Computed values

According to HSE, La on Hf's site next to interstitial H in HfO2 (Pca21) (charge -1, spin 1/2, about C1 symmetry, nucleus: Hf with 7 O at 2.00 to 2.29 Å and 1 H at 2.21 Å, 2.21 Å from the atom with the most spin) (remark: this charge is never the stable one; the electron may be partly the host's own; the isotropic part lacks core polarization) has an isotropic hyperfine coupling constant of ¹⁷⁷Hf of 7.86 MHz and a ¹⁷⁷Hf dipolar HFC A_dip (A∥ = A_iso + 2A_dip) of 6.42 MHz.